Calculated properties

| Compound | System | Method | Remark | Core-level Al 2p3/2 binding energy (from the Fermi level, calibrated to one measured line) [eV] | Core-level Al 2p3/2 binding-energy shift (relative to the substrate's own line) [eV] |
|---|---|---|---|---|---|
| clean Al(111) | surface Al atom (bonded to 9 Al, and to O and N of the adsorbate; 0.2 Å above the adsorbate-free surface's top heavy atom) beside intact adsorbed NO, adsorbed at an areal density of 0.91/nm² | PBEsol ΔSCF on r²SCAN+rVV10 geometries | its lab check passed, but had no case like this; at best metastable, as a reacted form is lower | 72.91 | 0.26 |